{"formula": "MoSr₄O₆", "sg": "R3̄c, #167", "xc": "DFT (r2SCAN)", "a [Å]": 9.825, "unit cell dimension c [Å]": 11.92}
{"formula": "eta-Ni₂Ti₄O", "case": "Mn_Ni defect, 1 in 8", "xc": "DFT (r2SCAN)", "a [Å]": 11.29, "mean dopant-site bond length (CN = 12) [Å]": 2.681, "volumetric strain based on volume per atom [%]": 0.110}
{"formula": "CoMoP", "sg": "Pnma, #62", "xc": "DFT (r2SCAN)", "a [Å]": 5.775, "unit cell dimension b [Å]": 3.716, "unit cell dimension c [Å]": 6.672}
{"formula": "wolframite-type WMgO₄", "case": "Hf_W defect, 1 in 8", "xc": "DFT (r2SCAN)", "a [Å]": 4.691, "unit cell dimension b [Å]": 5.706, "unit cell dimension c [Å]": 4.974, "mean dopant-site bond length (CN = 6) [Å]": 2.069, "volumetric strain based on volume per atom [%]": 1.529}
{"formula": "Ni₂Mn", "sg": "I4₁/amd, #141", "xc": "DFT-PBEsol", "a [Å]": 3.502, "unit cell dimension c [Å]": 21.55, "D_calc [g cm⁻³]": 8.662, "average nearest-neighbor distance [Å]": 2.462, "smallest interatomic separation [Å]": 2.455}
{"formula": "Cs2TlTiCl6", "sg": "Fm-3m", "xc": "DFT (r2SCAN)", "a [Å]": 10.92}
{"formula": "D022 Pd₃Ta", "xc": "DFT (r2SCAN)", "a [Å]": 11.68, "unit cell dimension c [Å]": 8.010, "experiment": "a = 3.89 Å (TiAl3 type (DO22))"}
{"formula": "rock-salt PbSe", "sg": "Fm3̄m, #225", "case": "Lu_Pb defect, 12.5% Lu", "xc": "DFT (r2SCAN)", "a [Å]": 6.140, "mean dopant-site bond length (CN = 6) [Å]": 2.891, "volumetric strain based on volume per atom [%]": -1.834}